{"compound": "tantalum mononitride (TaN)", "space_group": "P-62m, No. 189", "system": "ε polymorph, slip plane (11-20), shear direction [0001], all other stresses zero", "method": "r²SCAN", "separation of the tantalum–nitrogen neighbours most extended by the load when sheared to 17.5% strain [angstrom]": 2.477, "separation of the tantalum–nitrogen neighbours most extended by the load when sheared to 19.2% strain [angstrom]": 2.543, "separation of the tantalum–nitrogen neighbours most extended by the load when sheared to 21% strain [angstrom]": 2.614}